C10H18Br2Sb4Te2Sn in P-1 | rVV10 | theoretical density 3.326 g/cm^3 | mean distance to the closest neighbouring atom 1.460 Å | lattice parameter a 7.075 Å | unit-cell parameter b 8.945 Å | unit-cell parameter c 9.840 Å | mean first-shell distance at the Sb site 1.898 Å
Pt5Mn in P4/mmm | r2SCAN meta-GGA (remark: not the ground state) | theoretical density 18.84 g/cm^3 | mean distance to the closest neighbouring atom 2.743 Å | lattice parameter a 2.781 Å | unit-cell parameter c 11.74 Å | avg. NN distance at the Mn site (12 neighbors) 2.730 Å
SrPdO3 in P63/mmc | HSE06 hybrid DFT | theoretical density 5.937 g/cm^3 | mean distance to the closest neighbouring atom 2.136 Å | lattice parameter a 5.465 Å | unit-cell parameter c 5.235 Å | avg. NN distance at the Sr site (18 neighbors) 3.083 Å
Ti2CoPt2Si4 in P-3m1 | r2SCAN meta-GGA | theoretical density 7.793 g/cm^3 | mean distance to the closest neighbouring atom 2.417 Å | lattice parameter a 4.052 Å | unit-cell parameter c 9.850 Å | avg. NN distance at the Pt site (8 neighbors) 2.507 Å
La2AlO2 in I4/mmm | r2SCAN meta-GGA | theoretical density 4.761 g/cm^3 | mean distance to the closest neighbouring atom 2.636 Å | lattice parameter a 4.061 Å | unit-cell parameter c 14.24 Å | avg. NN distance at the Al site (20 neighbors) 3.934 Å
Ag3CuAl4Te8 in P-4 | r2SCAN meta-GGA | theoretical density 5.275 g/cm^3 | mean distance to the closest neighbouring atom 2.657 Å | lattice parameter a 6.273 Å | unit-cell parameter c 12.13 Å | avg. NN distance at the Al site (4 neighbors) 2.637 Å
Hf10In6N in P-31m | r2SCAN meta-GGA | theoretical density 11.86 g/cm^3 | mean distance to the closest neighbouring atom 2.656 Å | lattice parameter a 8.374 Å | unit-cell parameter c 5.735 Å | avg. NN distance at the In site (12 neighbors) 3.120 Å
Hf4Ru8SnGe3 in Pm-3m | r2SCAN meta-GGA | theoretical density 12.58 g/cm^3 | mean distance to the closest neighbouring atom 2.694 Å | lattice parameter a 6.260 Å | avg. NN distance at the Hf site (8 neighbors) 2.711 Å
Hf2TiS5Se in P3m1 | r2SCAN+D3(BJ) | theoretical density 5.496 g/cm^3 | mean distance to the closest neighbouring atom 2.513 Å | lattice parameter a 3.579 Å | unit-cell parameter c 17.54 Å | avg. NN distance at the Ti site (6 neighbors) 2.459 Å
NaBaCdSb in P-43m | r2SCAN meta-GGA | theoretical density 4.898 g/cm^3 | mean distance to the closest neighbouring atom 3.420 Å | lattice parameter a 8.118 Å
NaAu3ZrTe4 in P-42m | GGA-PBEsol | theoretical density 7.559 g/cm^3 | mean distance to the closest neighbouring atom 2.769 Å
CaCdCu4O6 in Pmm2 | r2SCAN meta-GGA | theoretical density 5.786 g/cm^3 | mean distance to the closest neighbouring atom 1.940 Å | lattice parameter a 4.032 Å | unit-cell parameter b 10.11 Å | unit-cell parameter c 3.539 Å | avg. NN distance at the Cd site (8 neighbors) 2.553 Å